Calculated properties

ordered In0.5Ga0.5Bi (space group P4/mmm, #123), +4.5% biaxial strain in the (001) plane
functional: PET-OMat-S (machine-learned potential)
remark: doubtful: it relaxed to a cell whose proportions differ from the given one's by over 8%
atomic volume: 29.6 Å³/atom